With PBE0-D3(BJ) on r2SCAN+rVV10 geometries, we obtain for one Xe atom in amorphous GeS2 (at one cell's bottleneck, in a ring of 12 Ge and 12 S atoms, centred 2.73 Å from the nearest atom of the undisturbed glass, closest contact Xe to S 3.35 Å) (remark: not checked against measurements; a learned potential made the glass; the top is approximate, as no saddle converged) an activation energy for permeation, from the gas phase to the top of the easiest path through the glass of 0.39 eV and a migration barrier from the lowest-energy site to the highest saddle point on the most favorable path through the glass of 0.84 eV.